Calculated properties

When MgHgS2 (P-4m2) is calculated with r2SCAN meta-GGA, the formation energy per atom is -0.92 eV per atom.
We ran HSE06 hybrid DFT on Ba2Mg3CdSb4 (C222, No. 21) and found that its formation energy per atom is -0.83 eV per atom.
When KSnP (R3m, No. 160) is calculated with HSE06 hybrid DFT, the formation energy per atom is -0.37 eV per atom.
When YBiCu2O4 (P-3m1) (1 + 1 superlattice) is calculated with HSE06 hybrid DFT, the formation energy per atom is -1.70 eV per atom.
When La2ZnCu (Amm2) is calculated with HSE06 hybrid DFT, the formation energy per atom is -0.20 eV per atom.
When Sn2Pb2SSe3 (R3m) is calculated with DFT (PBEsol), the formation energy per atom is -0.50 eV per atom.
We ran MACE-MPA-0 (machine-learned potential) on AgBi3S6 (P-1, No. 2) and found that its formation energy per atom is -0.18 eV per atom.
When Bi2O2Te (I4/mmm) is calculated with DFT-LDA, the formation energy per atom is -1.16 eV per atom.
When Ba4Pb3O10 (I4/mmm) is calculated with LAK (remark: doubtful: it includes the strain energy of another functional's geometry), the formation energy per atom is -2.10 eV per atom.
When AlB4P5 (R3m, No. 160) is calculated with PET-OMat-S (machine-learned potential), the formation energy per atom is -0.30 eV per atom.
When HgIn4Sb4Se (R3m, No. 160) is calculated with HSE06 hybrid DFT, the formation energy per atom is -0.25 eV per atom.
We ran WC on W2ZrTiN4 (P3m1, No. 156) (remark: doubtful: it includes the strain energy of another functional's geometry) and found that its formation energy per atom is -0.99 eV per atom.
When Al4GaN5 (Immm) is calculated with r2SCAN+D3(BJ)-ATM, the formation energy per atom is -1.25 eV per atom.
We ran r2SCAN+D3(BJ)-ATM on Hf2TaSe4Te2 (P3m1) and found that its formation energy per atom is -1.13 eV per atom.
We ran DFT (PBEsol) on ScPt7 (Fm-3m, No. 225) and found that its formation energy per atom is -0.52 eV per atom.
When Na2LiAgBe4Sb4 (C2/m, No. 12) is calculated with DFT-LDA (remark: doubtful: it includes the strain energy of another functional's geometry), the formation energy per atom is -0.08 eV per atom.
We ran PET-OMat-S+D3(BJ) (machine-learned potential) on Ga4AlAs2N3 (P1, No. 1) and found that its formation energy per atom is -0.42 eV per atom.
We ran HSE06 hybrid DFT on NbIrP (P-62m, No. 189) and found that its formation energy per atom is -0.94 eV per atom.
When YCu3Ge (P4mm, No. 99) is calculated with r2SCAN meta-GGA, the formation energy per atom is -0.35 eV per atom.
We ran LAK on ZnIn2SiO6 (R-3) (remark: doubtful: it includes the strain energy of another functional's geometry) and found that its formation energy per atom is -2.09 eV per atom.
When MgCd2SbClI2 (Pm, No. 6) is calculated with r2SCAN+SOC, the formation energy per atom is -0.85 eV per atom.
We ran HSE06 hybrid DFT on Ta5Rh (P4/mmm, No. 123) and found that its formation energy per atom is -0.25 eV per atom.
When AuGaS2 (I-42d, No. 122) is calculated with r2SCAN meta-GGA, the formation energy per atom is -0.46 eV per atom.
We ran r2SCAN meta-GGA on SrZn3Ag2 (P6/mmm, No. 191) and found that its formation energy per atom is -0.21 eV per atom.